First-principles data

Mg and Sn co-doped wurtzite GaN (8.33% and 8.33% of cation sites, respectively), stress-free, one quasi-random Ga40Mg4Sn4N48 cell, single domain
functional: DFT-LDA
remark: not checked against measurements
piezoelectric stress coefficient e33: 1.01 C/m2
piezoelectric stress coefficient e31: -0.52 C/m2
piezoelectric stress coefficient e15: -0.36 C/m2
effective piezoelectric stress coefficient e31,f of a clamped film: -0.80 C/m2

wurtzite Al0.67Sc0.33N with La on 2.08% of the cation sites, stress-free, one quasi-random Al31Sc16LaN48 cell, single domain
functional: DFT-LDA
remark: not checked against measurements
piezoelectric stress coefficient e33: 2.80 C/m2
piezoelectric stress coefficient e31: -0.77 C/m2
piezoelectric stress coefficient e15: -0.33 C/m2
effective piezoelectric stress coefficient e31,f of a clamped film: -2.79 C/m2

Gd-doped wurtzite AlN with Gd on 8.33% of cation sites, (0001) film at +2% biaxial strain, one quasi-random Al44Gd4N48 cell, single domain
functional: DFT-LDA
remark: not checked against measurements
piezoelectric stress coefficient e33: 2.23 C/m2
piezoelectric stress coefficient e31: -0.61 C/m2
piezoelectric stress coefficient e15: -0.24 C/m2
effective piezoelectric stress coefficient e31,f of a clamped film: -1.55 C/m2

hafnium-doped wurtzite ZnO (2.08% of the cation sites) with 2.08% compensating cation vacancies, stress-free, one quasi-random Zn46HfO48 cell, single domain
functional: DFT (PBEsol)
remark: not checked against measurements; the gap is narrow, which makes responses unsure
piezoelectric stress coefficient e33: 1.42 C/m2
piezoelectric stress coefficient e31: -0.54 C/m2
piezoelectric stress coefficient e15: -0.46 C/m2
effective piezoelectric stress coefficient e31,f of a clamped film: -1.30 C/m2

wurtzite Al₀.₇₅Sc₀.₂₅N with 2.08% of the anions replaced by P, stress-free, one quasi-random Al36Sc12PN47 cell, single domain
functional: HSE06 hybrid DFT
remark: not checked against measurements
piezoelectric stress coefficient e33: 2.22 C/m2
piezoelectric stress coefficient e31: -0.68 C/m2
piezoelectric stress coefficient e15: -0.24 C/m2
effective piezoelectric stress coefficient e31,f of a clamped film: -1.80 C/m2

In-doped wurtzite Al₀.₇₅Sc₀.₂₅N with In on 4.17% of cation sites, stress-free, one quasi-random Al34Sc12In2N48 cell, single domain
functional: r2SCAN meta-GGA
remark: not checked against measurements
piezoelectric stress coefficient e33: 2.04 C/m2
piezoelectric stress coefficient e31: -0.67 C/m2
piezoelectric stress coefficient e15: -0.27 C/m2
effective piezoelectric stress coefficient e31,f of a clamped film: -1.67 C/m2

Sc-doped wurtzite GaN with Sc on 58.3% of cation sites, stress-free, one quasi-random Sc28Ga20N48 cell, single domain
functional: r2SCAN+rVV10
remark: not checked against measurements
piezoelectric stress coefficient e33: 4.03 C/m2
piezoelectric stress coefficient e31: -0.80 C/m2
piezoelectric stress coefficient e15: -0.11 C/m2
effective piezoelectric stress coefficient e31,f of a clamped film: -5.49 C/m2

Mg and Ta co-doped wurtzite AlN (16.7% and 8.33% of cation sites, respectively), (0001) film at +3% biaxial strain, one quasi-random Al36Mg8Ta4N48 cell, single domain
functional: r2SCAN meta-GGA
remark: not checked against measurements
piezoelectric stress coefficient e33: 2.62 C/m2
piezoelectric stress coefficient e31: -0.39 C/m2
piezoelectric stress coefficient e15: -0.07 C/m2
effective piezoelectric stress coefficient e31,f of a clamped film: -1.83 C/m2

polar orthorhombic ZrO₂ (space group 29) with cation-site Ga at 6.25% and compensating O vacancies on 1.56% of the O sublattice, (001) film at 0% biaxial strain, one quasi-random Zr30Ga2O63 cell, single domain, axis 1 the long one and 3 along the polarization as counted from fluorite
functional: DFT (PBEsol)
remark: not checked against measurements
piezoelectric stress coefficient e33: -1.20 C/m2
piezoelectric stress coefficient e31: -1.06 C/m2
piezoelectric stress coefficient e32: -1.81 C/m2
piezoelectric stress coefficient e15: -0.20 C/m2
piezoelectric stress coefficient e24: 1.02 C/m2

La-doped wurtzite AlN with La on 16.7% of cation sites, (0001) film at 0% biaxial strain, one quasi-random Al40La8N48 cell, single domain
functional: r2SCAN+rVV10
remark: not checked against measurements
piezoelectric stress coefficient e33: 1.17 C/m2
piezoelectric stress coefficient e31: -0.59 C/m2
piezoelectric stress coefficient e15: -0.57 C/m2
effective piezoelectric stress coefficient e31,f of a clamped film: -0.98 C/m2

wurtzite AlN with Si on 8.33% of the cation sites and C on 8.33% of the anion sites, stress-free, one quasi-random Al44Si4C4N44 cell, single domain
functional: DFT-LDA
remark: not checked against measurements
piezoelectric stress coefficient e33: 1.68 C/m2
piezoelectric stress coefficient e31: -0.66 C/m2
piezoelectric stress coefficient e15: -0.34 C/m2
effective piezoelectric stress coefficient e31,f of a clamped film: -1.17 C/m2

Sc-doped wurtzite AlN with Sc on 41.7% of cation sites, (0001) film at +3% biaxial strain, one quasi-random Al28Sc20N48 cell, single domain
functional: r2SCAN+rVV10
remark: not checked against measurements; functionals disagree widely
piezoelectric stress coefficient e33: 4.45 C/m2